With PBEsol, we obtain for Cu1 F1 Se1 Sr1 (P4/nmm) (uniaxial strain ∥ [110]: +2%) a lowest optical phonon at the zone centre (negative if imaginary) of 39.66 cm⁻¹.